crystal & space group & functional & result \\
\hline
SrPd2Zn9 & I4_1/amd & r2SCAN meta-GGA & average Bader volume of Sr 18.6 Å3; average Bader volume of Pd 19.4 Å3; average Bader volume of Zn 15.3 Å3 \\
FeAgSn4 & I4/mcm & r2SCAN meta-GGA & d ln μ/d ln V of the magnetic moment μ 1.44; bulk modulus of elasticity 62.8 GPa \\
TaNb2Mo & F-43m & r2SCAN meta-GGA & theoretical E_gap 0.00 eV \\
Rh3Bi2As2 & P2_1/c & r2SCAN meta-GGA & occupation n_4s per As atom 1.7; DOS-weighted average of E − EF over occupied As 4s states -11.72 eV; occupation n_4p per As atom 3.3; DOS-weighted average of E − EF over occupied As 4p states -4.08 eV \\